According to r2SCAN meta-GGA, an AuHf(001) slab [P4/nmm, No. 129] (film 6.3 angstroms in thickness) has an average distance from each atom to its closest neighbor of 2.796 Å, a film thickness (nucleus to nucleus) of 4.299 Å and a minimum distance between any two atoms of 2.796 Å. At the HSE06+D3 level, an atomically thin sheet of HfP2O6F2 [P-3m1, No. 164] (3 monolayers) shows an average distance from each atom to its closest neighbor of 1.558 Å, a vertical height h between the lowest and highest atoms of 18.56 Å and an average layer-to-layer distance of 6.153 Å. According to HSE06 hybrid DFT, an AgCuAl2Te4(100) slab [I-42m, No. 121] (film 6.1 angstroms in thickness) has an average distance from each atom to its closest neighbor of 2.525 Å, a film thickness (nucleus to nucleus) of 6.721 Å and a minimum distance between any two atoms of 2.423 Å. According to DFT (PBEsol), the (100) surface of Pu2Pt2In [P4/mbm] (11.3 Å film) (remark: not the ground state) has an average distance from each atom to its closest neighbor of 2.831 Å, a film thickness (nucleus to nucleus) of 9.974 Å and a minimum distance between any two atoms of 2.785 Å. At the r2SCAN meta-GGA level, a Sc4Pt2AuAg(11-20) slab [R-3m, No. 166] (film 4.7 angstroms in thickness) shows an average distance from each atom to its closest neighbor of 2.664 Å, a film thickness (nucleus to nucleus) of 2.372 Å and a minimum distance between any two atoms of 2.592 Å. According to r2SCAN meta-GGA, the (100) surface of TiPd7 [I4/mmm] (9.7 Å film) has an average distance from each atom to its closest neighbor of 2.666 Å, a film thickness (nucleus to nucleus) of 7.921 Å and a minimum distance between any two atoms of 2.552 Å. According to HSE06 hybrid DFT, a 2H-CuAlO2(10-10) slab (film 9.9 angstroms in thickness) has an average distance from each atom to its closest neighbor of 1.851 Å, a film thickness (nucleus to nucleus) of 9.214 Å and a minimum distance between any two atoms of 1.809 Å. At the r2SCAN meta-GGA level, a Ba2InPbP(010) slab [P2_1/m, No. 11] (film 9.5 angstroms in thickness) shows an average distance from each atom to its closest neighbor of 2.835 Å, a film thickness (nucleus to nucleus) of 7.641 Å and a minimum distance between any two atoms of 2.476 Å.